Simulation summary

## Ta3O6N in Cc
r²SCAN+rVV10 results
atomic volume: 11.9 Å3/atom

## Bi₁₂Hf₉Te₁₆ in P3̄, #147
r²SCAN+rVV10 results
atomic volume: 32.6 Å3/atom

## Sr5Ir4As4Br2F4 in I4/mmm
r2SCAN meta-GGA results
atomic volume: 19.9 Å3/atom

## La₂Mn₃O₉ in C2/m, #12
r2SCAN meta-GGA results
atomic volume: 11.5 Å3/atom